First-principles data

Sr4Ti3O10 (space group I4/mmm)
functional: r2SCAN+rVV10
B0: 167 GPa

ThPa2Hf2P5 (space group P6_3/mmc)
functional: DFT-r2SCAN
B0: 135 GPa

BaIrBiF (space group P4/nmm)
functional: DFT-r2SCAN
B0: 65 GPa

W3Os4B3 (space group P6_3mc)
functional: DFT-r2SCAN
B0: 366 GPa

ScRuP (space group P-62m)
functional: DFT-r2SCAN
B0: 186 GPa

CsCl-type LuIr
functional: DFT-r2SCAN
B0: 160 GPa

Li4SeO5 (space group C2/c)
functional: DFT-r2SCAN
B0: 75 GPa

YPt (space group Pm-3m)
functional: DFT-r2SCAN
B0: 121 GPa

Ti2CuAlB5 (space group Cmcm)
functional: DFT-r2SCAN
B0: 223 GPa

EuWON2 (space group P4/mmm)
functional: DFT-r2SCAN
B0: 246 GPa

Na2ThF6 (space group P-3)
functional: DFT-r2SCAN
B0: 50 GPa

rock-salt yttrium arsenide
functional: DFT-r2SCAN
B0: 82 GPa